Simulation summary

1. ScAuSi [P-6m2]: DFT (r2SCAN) Sc-3d N(EF) per eV per Sc atom 0.22, Au-5d N(EF) per eV per Au atom 0.030, Si-3p N(EF) per eV per Si atom 0.070
2. tetragonal Ba3Zn2In [P4/mmm, no. 123]: DFT (r2SCAN) Ba-5d N(EF) per eV per Ba atom 0.75, Zn-3d N(EF) per eV per Zn atom 0.004, In-5s N(EF) per eV per In atom 0.048, In-5p N(EF) per eV per In atom 0.74
3. cubic YRh2 [Fd-3m, no. 227]: DFT (r2SCAN) Y-4d N(EF) per eV per Y atom 0.31, Rh-4d N(EF) per eV per Rh atom 0.49
4. triple perovskite NaBa3Os2O9: DFT (r2SCAN) Ba-5d N(EF) per eV per Ba atom 0.059, Os-5d N(EF) per eV per Os atom 1.05, O-2p N(EF) per eV per O atom 0.26
5. tetragonal HfCuAu [I4mm, no. 107]: DFT (r2SCAN) Hf-5d N(EF) per eV per Hf atom 0.66, Cu-3d N(EF) per eV per Cu atom 0.066, Au-5d N(EF) per eV per Au atom 0.057
6. orthorhombic WCrRuPt [Pmmm, no. 47]: DFT (r2SCAN) W-5d N(EF) per eV per W atom 0.42, Cr-3d N(EF) per eV per Cr atom 0.65, Ru-4d N(EF) per eV per Ru atom 0.43, Pt-5d N(EF) per eV per Pt atom 0.17
7. Y2Ru2Zn15 [R-3m]: DFT (r2SCAN) Y-4d N(EF) per eV per Y atom 0.49, Ru-4d N(EF) per eV per Ru atom 0.77, Zn-3d N(EF) per eV per Zn atom 0.007
8. orthorhombic BaCuVS3 [Cmcm, no. 63]: DFT (r2SCAN) Ba-5d N(EF) per eV per Ba atom 0.006, Cu-3d N(EF) per eV per Cu atom 0.073, V-3d N(EF) per eV per V atom 0.26, S-3p N(EF) per eV per S atom 0.046